First-principles data

Q: What does hybrid DFT (HSE06) give for tetragonal MgGa2Se4 (space group No. 111)?
A: The bulk modulus is 40 GPa.

Task: estimate the MACE-MPA-0 (machine-learned potential) result for a neutral interstitial B atom (B_i) in tetragonal VCoPt14 (space group No. 123) (32-atom supercell, elemental reference states).
Answer: ΔEf -0.03 eV

Task: estimate the DFT (PBEsol) result for the orthorhombic Li2SnO3 (100) surface (space group No. 36) (10.1 Å slab).
Answer: theoretical minimum direct energy gap 2.325 eV

Task: estimate the DFT (PBEsol) result for orthorhombic TaPt2Si3 (space group No. 26).
Answer: DOS near EF (about ±0.4 eV) 0.299 states/eV per atom, Hill-averaged shear modulus GH 96.68 GPa, Young's modulus E in the Hill approximation 249.8 GPa, Hill-averaged Poisson ratio 0.292, longitudinal acoustic velocity (polycrystalline average) 5.223 km s⁻¹ and vt (polycrystal) 2.833 km s⁻¹

Q: What does DFT (PBEsol) give for Cr-site Co (Co_Cr) (next to 8 Cr) in cubic V3Cr5 (space group No. 229) (1 out of 20)?
A: The substitution energy is 0.36 eV.

Q: What does hybrid DFT (HSE06) give for a neutral P-site vacancy (V_P) (site 3 of 5) in monoclinic InGaAl3P5 (space group No. 8) (supercell of 30 atoms)?
A: The theoretical maximum gap around the Fermi energy is 0.621 eV, the theoretical electronic gap between occupied and empty levels is 0.000 eV, the net spin magnetisation per cell is 1 Bohr magnetons and the largest atomic spin magnetic moment is 0.094 Bohr magnetons.

Q: What does DFT (LDA) give for monoclinic ZrTiSe2Te2 (space group No. 10)?
A: The DOS near EF (about ±0.2 eV) is 0.318 states/eV per atom, the Hill-averaged shear modulus GH is 24.34 GPa, the Young's modulus E in the Hill approximation is 59.93 GPa and the Hill-averaged Poisson ratio is 0.231.

Q: What does PET-MAD-S 1.6 (machine-learned potential) give for a neutral interstitial F atom (F_i) in triclinic Ge8S3SeTe4 (space group No. 1) (32-atom supercell, elemental reference states) (remark: doubtful: it relaxed to a cell whose proportions differ from the given one's by over 8%)?
A: The ΔEf is -2.95 eV.

Task: estimate the SCAN result for orthorhombic Y3Sc2InN6 (space group No. 25).
Answer: theoretical band-gap energy 0.95 eV

Q: What does DFT (LDA) give for orthorhombic Ga5SbAs2Se3 (space group No. 25) (remark: doubtful: it includes the strain energy of another functional's geometry)?
A: The energy relative to the composition-weighted average of Ga5As3Se3 and Ga5Sb3Se3 in their Pmm2 forms is 6.919 meV/atom.

Q: What does vdW-DF2 give for monoclinic TaMo2Se4S2 (space group No. 8)?
A: The DOS near EF (about ±0.4 eV) is 0.385 states/eV per atom.

Task: estimate the DFT (PBEsol) result for monoclinic Ba6Sn3AlIn2 (space group No. 8).
Answer: DOS near EF (about ±0.4 eV) 0.680 states/eV per atom and energy relative to the composition-weighted average of Ba2SnAl and Ba2SnIn in their R3m forms 0.716 meV/atom

Task: estimate the DFT (r2SCAN) result for the (100) surface of VPt7 (space group I4/mmm) (5.8 Å film).
Answer: net spin moment 0.08 μ_B/atom

Q: What does DFT (PBEsol) give for the orthorhombic In4AlAsSb4 (010) surface (space group No. 44) (9.0 Å slab)?
A: The surface formation energy is 0.48 J m⁻².

Q: What does DFT (r2SCAN) give for In-site Ag (Ag_In) in tetragonal Zr3ZnIn2 (space group No. 123) (1 out of 18)?
A: The DOS near EF (about ±0.4 eV) is 0.726 states/eV per atom.

Task: estimate the MS-B86bl result for the monoclinic NbCuTe2 (001) surface (space group No. 11) (13.8 Å slab) (remark: doubtful: it includes the strain energy of another functional's geometry).
Answer: surface formation energy 0.44 J m⁻²